Calculated properties

Calculations on Cs2NaOs3O12 (R-3m) with r2SCAN yield a formation energy of -1.4 eV/atom.

With r²SCAN+rVV10, we obtain for monoclinic Gd(NO<sub>3</sub>)<sub>3</sub> (P2<sub>1</sub>/c) a formation energy of -1.1 eV/atom.

Calculations on orthorhombic GdYRh<sub>2</sub>Ga (Imm2) with r2SCAN yield a formation energy of -0.9 eV/atom.

Calculations on monoclinic Zr<sub>4</sub>Nb<sub>2</sub>Ge<sub>3</sub>C<sub>3</sub> (C2/c) with r2SCAN yield a formation energy of -0.8 eV/atom.

Calculations on trigonal AcPdIrO<sub>6</sub> (P-31c) with r2SCAN yield a formation energy of -1.6 eV/atom.

Calculations on orthorhombic Mg<sub>3</sub>Rh<sub>5</sub>Si<sub>6</sub> (Pmmn) with r2SCAN yield a formation energy of -0.6 eV/atom.

Calculations on orthorhombic Mo<sub>2</sub>Fe<sub>3</sub>B<sub>2</sub> (Cmmm) with r2SCAN yield a formation energy of -0.3 eV/atom.

With r2SCAN, we obtain for tetragonal Ca<sub>2</sub>VPt<sub>4</sub>Ge<sub>3</sub> (P-4m2) a formation energy of -0.8 eV/atom.

Calculations on orthorhombic Ti<sub>2</sub>Rh<sub>5</sub>As (Pbam) with r2SCAN yield a formation energy of -0.8 eV/atom.

Calculations on triclinic C<sub>18</sub>H<sub>28</sub>MnN<sub>6</sub>O<sub>2</sub>S<sub>2</sub> (P-1) with r²SCAN+rVV10 yield a formation energy of -0.2 eV/atom.

With r²SCAN+rVV10, we obtain for orthorhombic Na<sub>3</sub>OsBr<sub>8</sub> (C222) a formation energy of -0.9 eV/atom.

With r²SCAN+rVV10, we obtain for monoclinic Mn<sub>4</sub>In<sub>4</sub>Se<sub>5</sub>S<sub>5</sub> (Cm) a formation energy of -0.8 eV/atom.

Calculations on tetragonal CuFeCrTe<sub>4</sub> (P4<sub>1</sub>22) with r2SCAN yield a formation energy of -0.2 eV/atom.

Calculations on monoclinic MnSnF<sub>4</sub> (C2) with r²SCAN+U+rVV10 yield a formation energy of -2.6 eV/atom.

Calculations on Sc4NiSi8 (Pmm2) with r2SCAN yield a formation energy of -0.6 eV/atom.

With r2SCAN, we obtain for cubic In<sub>7</sub>Sb (Fm-3m) a formation energy of 0.0 eV/atom.

Calculations on cubic BaSrAgAu (F-43m) with r2SCAN yield a formation energy of -0.5 eV/atom.

Calculations on orthorhombic Ti<sub>2</sub>Au<sub>2</sub>Ga (Cmmm) with r2SCAN yield a formation energy of -0.4 eV/atom.

With r²SCAN+rVV10, we obtain for rhombohedral Ba<sub>2</sub>RhPt (R3m) a formation energy of -0.5 eV/atom.

With r2SCAN, we obtain for triclinic Au<sub>7</sub>In<sub>3</sub> (P-1) a formation energy of -0.1 eV/atom.

With r²SCAN+rVV10, we obtain for triclinic C<sub>24</sub>H<sub>30</sub>Cl<sub>2</sub>N<sub>6</sub>Pd (P-1) a formation energy of -0.1 eV/atom.

With r2SCAN, we obtain for Sr₃Pm₂PuN₆ (No. 12) a formation energy of -1.2 eV/atom.

Calculations on Sr3Pd2Ga4 (C2/m) with r2SCAN yield a formation energy of -0.6 eV/atom.

Calculations on Sc2CoRu5B2 (P4/mbm) with r2SCAN yield a formation energy of -0.5 eV/atom.

With r2SCAN, we obtain for orthorhombic KTl (Cmce) a formation energy of -0.2 eV/atom. Experimentally, it has a formation enthalpy of -13.5 kcal/mol (298 K).

Calculations on rhombohedral Ni<sub>2</sub>Bi<sub>3</sub> (R-3c) with r2SCAN yield a formation energy of 0.0 eV/atom.

Calculations on monoclinic Li<sub>4</sub>Y<sub>3</sub>VO<sub>8</sub> (C2) with r²SCAN+U yield a formation energy of -3.0 eV/atom.

With r2SCAN, we obtain for tetragonal K<sub>2</sub>Ga<sub>3</sub> (I4/mmm) a formation energy of -0.2 eV/atom.

With r2SCAN, we obtain for monoclinic CuAu<sub>2</sub>Zn<sub>6</sub> (C2/m) a formation energy of -0.1 eV/atom.

Calculations on tetragonal VPd<sub>2</sub>Ag (P4/mmm) with r2SCAN yield a formation energy of -0.2 eV/atom.

Calculations on orthorhombic PtAu<sub>3</sub>Ga<sub>2</sub> (Cmc2<sub>1</sub>) with r2SCAN yield a formation energy of -0.3 eV/atom.

Calculations on cubic SrAu<sub>4</sub>Sn (F-43m) with r2SCAN yield a formation energy of -0.4 eV/atom.